First-principles data

At the PET-OMat-S (machine-learned potential) level, substitutional As on the Se site (As_Se) in ordered Sb2Se0.5S2.5 (space group P2_1/m, #11) (1-in-4 replacement) shows a substitution energy E_sub of 1.1 eV.
According to PET-OMat-S (machine-learned potential), ε-Ag3Sn(100) surface (space group Pmmn, #59) (7.2 Å thick film) has an E_surf of 0.6 J m-2.
According to PET-MAD-S 1.6+D3(BJ) (machine-learned potential), a neutral F interstitial in WMoS4 (space group R3m) (24-atom cell, from the pure elements) has a ΔE_f of -0.5 eV.
According to MACE-MPA-0 (machine-learned potential), IrPtNi2Si4 (space group Pm) has an E_f of -0.6 eV/atom.
According to DFT (PBE), chalcopyrite CuInS2(110) surface (9.9 Å thick film) has an E_surf of 0.4 J m-2.
At the DFT (PBE) level, the (11-20) surface of Rb4IrAuC4 (space group P-3m1) (5.5 Å film) shows a nearest-neighbor distance averaged over all atoms of 2.111 Å, a slab thickness between the outermost nuclei of 3.554 Å and a smallest interatomic separation of 1.277 Å.
According to DFT (PBE), a two-dimensional (2D) nanosheet of Bi2Te3 has an electron affinity of 4.5 eV.
At the DFT (PBE) level, Pb2Se3Sn(100) surface (space group Immm, #71) (6.4 Å thick film) (remark: doubtful) shows a workfunction of 4.3 eV.